Computed values

crystal  symmetry  system  method  remark  result
beta-Si3N4  P6_3/m, hexagonal  erbium-for-silicon substitution (ErSi)  r2SCAN  this charge state isn't settled  shortest Er–N bond length, q = +2 2.18 Å; displacement of Er from the lattice site in charge state +2 2.19 Å; shortest Er–N bond length, q = +1 2.17 Å; displacement of Er from the lattice site in charge state +1 2.07 Å
monoclinic GaAl7N8  Cm, monoclinic  erbium-for-gallium substitution (ErGa), ordered alloy  DD-RSH-CAM  -  shortest Er–N bond length, q = +1 2.13 Å; displacement of Er from the lattice site in charge state +1 0.16 Å; shortest Er–N bond length, q = 0 2.14 Å; displacement of Er from the lattice site in charge state 0 0.06 Å